First-principles data

hexagonal Al<sub>3</sub>Ir in P6<sub>3</sub>/mmc, freestanding [2-1-10]-oriented nanowire, 1.6 nm in diameter,, 56 atoms per unit cell, composition Al<sub>42</sub>Ir<sub>14</sub> by r2SCAN (remark: partly reconstructed from the ideal cut) -> mean change in bond length after relaxation, relative to the as-cut structure -0.2 %, maximum transverse internuclear separation d<sub>max</sub> in the wire 14.6 angstrom
fluorinated monoclinic HfO2(-111), with 18.3 F per nm², reaction Hf(NH3)2* + 4 F* → Hf vacancy + HfF4(NH3)2(g) at a top Hf atom (originally bonded to 6 F; already out on the surface, 6.3 Å from its lattice site), in a rebuilt form of the surface, 1.31 nm² cell by RPBE//r²SCAN+rVV10 (remark: not checked against measurements; the surface has many rebuilt forms, and lower ones may exist; the surface is metastable, as it has a lower form) -> energy cost of releasing the etch product from the surface into the gas phase 0.86 eV
the reaction CH3CH2CHCH2* → CH3CHCHCH2* + H* on Rh(100) by optB88-vdW//rev-vdW-DF2 (remark: not checked against measurements) -> ΔE<sub>rxn</sub> (species adsorbed separately) -0.45 eV
alpha-aluminium oxide in R-3c, Hf<sub>Al</sub>-V<sub>Al</sub>, charge -3, spin 1/2, about C1 symmetry, nucleus: Al with 6 O at 1.86 to 1.95 Å, part of the defect, 3.58 Å from the atom with the most spin by r²SCAN on HSE06 geometries -> spin density integrated over the atom's Voronoi cell 0.001 electrons
Y single atom + V_Se(top) in free-standing InSe monolayer by RPBE on r²SCAN+rVV10 geometries (remark: the same calculation in r2SCAN+rVV10 missed its lab check; may not be converged) -> E<sub>TS</sub> (through-sheet penetration, free atom = 0) -2.28 eV, transition-state energy for passing through the sheet, relative to an adatom on the pristine sheet 0.75 eV
RhSi in Pnma, Ti migration by the vacancy mechanism, on Rh's site, paired with a vacancy of Rh, axes b < a < c by r2SCAN (remark: not checked against measurements) -> vacancy–solute binding energy, positive for attraction 0.31 eV
cubic ScAl in Pm-3m, freestanding [111]-oriented nanowire, 0.77 nm in diameter,, 14 atoms per unit cell, composition Al<sub>7</sub>Sc<sub>7</sub> by PBEsol on rescaled r²SCAN geometries (remark: not checked against measurements; partly reconstructed from the ideal cut) -> energy per atom relative to the bulk crystal at 0 K 0.989 eV per atom, excess energy per unit nominal surface area at 0 K 1.60 J/m²
exchange reaction CuI(g) + TiCl<sub>4</sub>(g) → CuCl(g) + TiCl<sub>3</sub>I(g) by collision-limit rate theory on r²SCAN-D4//ωB97X-D3(BJ) (remark: not checked against measurements; no saddle was found, and the real rate may be far lower; one step's saddle wasn't found in DFT) -> upper-bound log₁₀[k<sub>∞</sub>(100 °C)/(cm³ molec⁻¹ s⁻¹)] -16.4, upper-bound log₁₀[k<sub>∞</sub>(200 °C)/(cm³ molec⁻¹ s⁻¹)] -14.9, upper-bound log₁₀[k<sub>∞</sub>(300 °C)/(cm³ molec⁻¹ s⁻¹)] -13.8, upper-bound log₁₀[k<sub>∞</sub>(400 °C)/(cm³ molec⁻¹ s⁻¹)] -13.1